compound	space group	case	method	result	experiment
cinnabar-type mercury selenide	P3221	-	r2SCAN+rVV10	mass density 8.89 g/cm3; energy relative to competing phases -157 meV per atom; cohesive energy per atom 1.98 eV atom⁻¹	HgSe (F-43m): density = 8.25 g/cm³ (300 K), cohesive energy = 1.82 eV per atom (298 K)
B2Li9Si2	P-3m1	-	GGA-PBE	mass density 1.34 g/cm3; energy relative to competing phases 90 meV per atom; cohesive energy per atom 2.92 eV atom⁻¹; electronic DOS g(EF) 0.14 per eV per atom	-
PrSbTe	P4/nmm	-	r2SCAN+rVV10	mass density 7.12 g/cm3; energy relative to competing phases 11 meV per atom; electronic DOS g(EF) 0.17 per eV per atom	-
Cu2S2Ti	P-3m1	-	r2SCAN+rVV10	mass density 5.28 g/cm3; cohesive energy per atom 4.49 eV atom⁻¹	-
C2CdO6Sr	R-3	-	r²SCAN	mass density 4.13 g/cm3; energy relative to competing phases 26 meV per atom; cohesive energy per atom 5.47 eV atom⁻¹	-
Mg8Pd	I4/mmm	-	GGA-PBE	mass density 2.65 g/cm3; cohesive energy per atom 1.89 eV atom⁻¹; electronic DOS g(EF) 0.35 per eV per atom	-
Hf2Pd2Hg	P4/mbm	-	r²SCAN	mass density 13.68 g/cm3; cohesive energy per atom 4.83 eV atom⁻¹; electronic DOS g(EF) 0.614 per eV per atom	-
Br6PtSn	R3	-	r2SCAN+rVV10	mass density 5.36 g/cm3; energy relative to competing phases 64 meV per atom; cohesive energy per atom 2.82 eV atom⁻¹	-
GdHOSe	P21/m	-	r2SCAN+rVV10	mass density 6.15 g/cm3; energy relative to competing phases -29 meV per atom; cohesive energy per atom 5.21 eV atom⁻¹	-
lithium orthotantalate	P2/c	no spin	r²SCAN	mass density 5.93 g/cm3; cohesive energy per atom 5.71 eV atom⁻¹	-
Pt4AlSi	P21/m	-	r²SCAN	mass density 15.89 g/cm3; energy relative to competing phases 101 meV per atom; cohesive energy per atom 5.92 eV atom⁻¹; electronic DOS g(EF) 0.18 per eV per atom	-
B2Fe2Si	I4/mmm	-	r²SCAN	mass density 6.26 g/cm3; cohesive energy per atom 5.45 eV atom⁻¹; electronic DOS g(EF) 0.047 per eV per atom	-
CrV2O7	P-1	-	r²SCAN	mass density 2.78 g/cm3; energy relative to competing phases 41 meV per atom; cohesive energy per atom 5.62 eV atom⁻¹	-
GaNbBr6	R-3	-	r2SCAN+rVV10	mass density 4.49 g/cm3; energy relative to competing phases 142 meV per atom; cohesive energy per atom 3.20 eV atom⁻¹	-
LiVCl3	P-31m	-	r2SCAN+U	mass density 2.68 g/cm3; energy relative to competing phases 33 meV per atom	-
phenakite-type lithium molybdate	-	-	r²SCAN	mass density 3.07 g/cm3; energy relative to competing phases -61 meV per atom; cohesive energy per atom 5.20 eV atom⁻¹	density = 3.03 g/cm³ (single crystal)
TiTaO4	Cmmm	no spin	GGA-PBE	mass density 7.11 g/cm3; cohesive energy per atom 7.16 eV atom⁻¹; electronic DOS g(EF) 0.72 per eV per atom	-
ZnFeInO4	P2/m	-	r2SCAN+U+rVV10	mass density 6.05 g/cm3; energy relative to competing phases 4 meV per atom	-
As2KTe	Pnma	no spin	r2SCAN+rVV10	mass density 4.07 g/cm3; cohesive energy per atom 2.90 eV atom⁻¹	-
Na5NiO2S	P4/mmm	-	r²SCAN	mass density 2.39 g/cm3; energy relative to competing phases 19 meV per atom; cohesive energy per atom 3.32 eV atom⁻¹	-
SeTaTi	P4/nmm	-	optB86b-vdW	mass density 9.30 g/cm3; energy relative to competing phases 32 meV per atom; electronic DOS g(EF) 0.61 per eV per atom	-
germanium disulfide	I-42d	-	r²SCAN	mass density 3.12 g/cm3; energy relative to competing phases 7 meV per atom; cohesive energy per atom 3.66 eV atom⁻¹	GeS2 (phase not stated): density = 3.01 g/cm³, cohesive energy = 3.63 eV per atom (heats of formation)
Co2Mn2Si4Th3	Immm	-	r²SCAN	mass density 8.33 g/cm3; energy relative to competing phases 34 meV per atom; cohesive energy per atom 5.39 eV atom⁻¹; electronic DOS g(EF) 0.42 per eV per atom	-
CaLiSi	Immm	-	r²SCAN	mass density 1.93 g/cm3; energy relative to competing phases 160 meV per atom; cohesive energy per atom 3.08 eV atom⁻¹; electronic DOS g(EF) 0.40 per eV per atom	-
NiTe3	P-3m1	no spin	r²SCAN	mass density 7.41 g/cm3; cohesive energy per atom 2.81 eV atom⁻¹; electronic DOS g(EF) 0.638 per eV per atom	-
As2CoO6Ti	P21/c	-	r2SCAN+U	mass density 5.28 g/cm3; energy relative to competing phases 132 meV per atom	-
magnesium alanate	P1	-	r2SCAN+rVV10	mass density 1.33 g/cm3; energy relative to competing phases 73 meV per atom; cohesive energy per atom 2.61 eV atom⁻¹	MgAl2H8 (P-3m1): density = 1.1 g/cm³
InAlS2	C2/c	-	GGA-PBE	mass density 3.25 g/cm3; energy relative to competing phases -22 meV per atom; cohesive energy per atom 3.79 eV atom⁻¹	-
CaLaNS	Pnma	-	r2SCAN+rVV10	mass density 4.51 g/cm3; energy relative to competing phases 68 meV per atom; cohesive energy per atom 5.55 eV atom⁻¹	-
F3Pb	R-3	-	GGA-PBE	mass density 4.87 g/cm3; energy relative to competing phases -56 meV per atom; cohesive energy per atom 3.72 eV atom⁻¹	-
barium nickel fluoride	Cmc21	-	r2SCAN+U	mass density 5.16 g/cm3; energy relative to competing phases 2 meV per atom	-
La2Pd9Al8	R-3m	-	GGA-PBE	mass density 7.37 g/cm3; energy relative to competing phases 74 meV per atom; cohesive energy per atom 4.46 eV atom⁻¹; electronic DOS g(EF) 0.54 per eV per atom	-